DFT results

DFT-PBEsol predicts that Ag-doped Ru(0001) with 0.25 ML Ag substituted in the surface layer (remark: the added element's arrangement is assumed) has a mean d-band energy of surface-layer Ag relative to the Fermi energy of -4.25 eV and a mean d-band energy of surface-layer Ru relative to the Fermi energy of -1.46 eV. r2SCAN+rVV10 gives Ag(111) surface a mean d-band energy of surface-layer Ag relative to the Fermi energy of -4.45 eV.